First-principles data

(101) face of α-cristobalite (SiO2) bearing 4.9 single silanols (≡Si–OH) per square nanometre, reaction OH* + AcOH → OAc* + H2O (surface group's replacement), 1.63 nm² cell by transition-state theory on rev-vdW-DF2//r²SCAN+rVV10 (remark: not checked against measurements) → log10 of the rate constant of crossing the barrier in s⁻¹ (from the adsorbed state, 300 °C) 1.4, log10 of the rate constant of crossing the barrier in s⁻¹ (from the adsorbed state, 400 °C) 3.0